Simulation summary

With DFT-LDA, we obtain for Pca21-phase Hf0.5Zr0.5O2 doped with 6.25% Y and 3.12% Ce (cation-site basis) and containing 1.56% compensating O vacancies (O-site basis) (stress-free, one quasi-random Zr15Hf14Y2CeO63 cell, uniform polarization reversal with oxygen crossing the cation planes, through Pbcm) (remark: the same calculation in r2SCAN+rVV10 missed its lab check; real films switch at far lower fields) a theoretical intrinsic coercivity from the steepest slope of the polarization-reversal path, forward of 16.3 MV/cm and a homogeneous-switching coercive field from the path's steepest slope, backward of 20.1 MV/cm.